Calculated properties

Calculations on the ScCl3⁻ + AsH3⁺ ion-pair channel of gas-phase ScCl3(AsH3) under electron impact with r²SCAN-D4//ωB97X-D3(BJ) (remark: not checked against measurements) yield a thermochemical threshold energy at 0 K of 8.66 eV.
With PBE0-D3(BJ)//ωB97X-D3(BJ), we obtain for the gas-phase dissociative ionization e⁻ + ZnCl2(NMe3) → ZnCl(NMe3)⁺ + Cl + 2 e⁻ (remark: not checked against measurements) a thermochemical threshold energy at 0 K of 10.38 eV.
Calculations on the gas-phase ion-pair formation e⁻ + SnF2(OH)2 → SnF2(OH)⁺ + OH⁻ + e⁻ with PBE0-D3(BJ)//ωB97X-D3(BJ) (remark: not checked against measurements) yield a thermochemical threshold energy at 0 K of 11.35 eV.
With r²SCAN-D4//ωB97X-D3(BJ), we obtain for the EI fragmentation pathway TaCl + e⁻ → Ta⁺ + Cl + 2e⁻ (gas phase) (remark: not checked against measurements; includes a large, rough spin-orbit shift; a ground state's spin is unsure; an atom's spin-orbit lowering may be too small) a thermochemical threshold energy at 0 K of 11.69 eV.
Calculations on the gas-phase ion-pair formation e⁻ + tBuSH → (CH3)2CSH⁺ + CH3⁻ + e⁻ (parent molecule: tert-butanethiol) with ωB97M-V//ωB97X-D3(BJ) (remark: not checked against measurements) yield a thermochemical threshold energy at 0 K of 9.83 eV.
Calculations on the gas-phase dissociative electron attachment e⁻ + WO(OMe)2 → WO(OMe) + OCH3⁻ with PBE0-D3(BJ)//ωB97X-D3(BJ) (remark: not checked against measurements) yield a thermochemical threshold energy at 0 K of 3.24 eV.
With PBE0-D3(BJ)//ωB97X-D3(BJ), we obtain for the gas-phase dissociative electron attachment e⁻ + BMe2(O2CH) → BMe(O2CH) + CH3⁻ (remark: not checked against measurements) a thermochemical threshold energy at 0 K of 3.38 eV.
With PBE0-D3(BJ)//ωB97X-D3(BJ), we obtain for the CO⁺ + CoCl(CO) + 2e⁻ fragmentation channel of gas-phase CoCl(CO)2 under electron impact (remark: not checked against measurements) a thermochemical threshold energy at 0 K of 14.97 eV.